With r²SCAN, we obtain for tetragonal WNi6Al (P4/mmm) a shear modulus of elasticity of 104 GPa and a Young's modulus of 271 GPa.

With PBEsol, we obtain for orthorhombic Th3Hg2C (Pmmn) a shear modulus of elasticity of 32 GPa and a Young's modulus of 84 GPa.

With r²SCAN, we obtain for orthorhombic ScReSi (Pnma) a shear modulus of elasticity of 103 GPa and a Young's modulus of 260 GPa.

With r²SCAN, we obtain for tetragonal Ta2B (ditantalum boride) (I4/mcm) a shear modulus of elasticity of 193 GPa and a Young's modulus of 465 GPa.